Simulation summary

Formula	Space group	Case	Method	E_surf [J/m²]
MoCo3Ni4 intermetallic	I4/mmm	(100) slab, film 3.5 angstroms in thickness	SevenNet-l3i5 (machine-learned potential)	2.06
HfAs (hafnium arsenide)	Cmcm	(001) slab, film 17.5 angstroms in thickness	PBEsol	1.96